Simulation summary

## MoNi2Pd6 (space group C2/m, No. 12)
r²SCAN results
minimum nickel–palladium bond distance d_min: 2.61 angstrom
minimum molybdenum–nickel bond distance d_min: 2.63 angstrom
nearest-neighbour Pd–Pd distance: 2.68 angstrom

## MgZr3Co8 (space group R3m, No. 160)
r²SCAN results
nearest-neighbour Co–Co distance: 2.43 angstrom
minimum zirconium–cobalt bond distance d_min: 2.79 angstrom
minimum magnesium–cobalt bond distance d_min: 2.83 angstrom